Calculated properties

[MACE-MPA-0 (machine-learned potential)] Al2PSb (space group R3m), +0.5% biaxial strain in the (0001) plane: lowest optical phonon at the zone centre (negative if imaginary) = 75.14 cm⁻¹
[PET-OMat-S+D3(BJ) (machine-learned potential)] Al₂Ga₅InSb₈ (space group Cm): formation energy = -0.06 eV per atom
[PBE] MgTe₂Zn (space group P3m1), +1% biaxial strain in the (0001) plane: lattice constant a = 4.518 Å, lattice constant c = 7.338 Å, density = 4.415 g/cm³, mean distance to the nearest neighbour = 2.725 Å, shortest distance from Zn to its first shell of neighbours = 2.686 Å, longest distance from Zn to its first shell of neighbours = 2.740 Å
[HSE06@PBE] Al₂BGaP₄ (space group Pm), +2% biaxial strain in the (001) plane: calculated smallest direct gap = 1.606 eV
[PBEsol] LuNSc₃ (space group Pm3̄m), on the lattice of Sc3InN: density of states within about 0.2 eV of the Fermi level = 1.397 states/eV per atom
[PBEsol] SnZrS2Te2, sheet, +0.75% biaxial strain in its plane: calculated band gap = 0.00 eV
[PBEsol] Fe2Co3Ga (space group P4/mmm): density of states within about 0.2 eV of the Fermi level = 0.525 states/eV per atom, spin polarisation near the Fermi level = -32.64 %, largest spin moment on one atom = 2.725 μB
[LDA] MoN₅V₄ (space group R3̄m), at 8 GPa: volume = 8.5 Å³ per atom